First-principles data

With r²SCAN, we obtain for NiCo8B2Si4 (No. 121) a density of states within about 0.4 eV of the Fermi level of 0.776 states/eV per atom.
Calculations on a neutral yttrium-on-scandium antisite (Y_Sc) in intermetallic YScCu (No. 129) (supercell size: 24 atoms) with PBEsol yield a density of states within about 0.4 eV of the Fermi level of 1.105 states/eV per atom.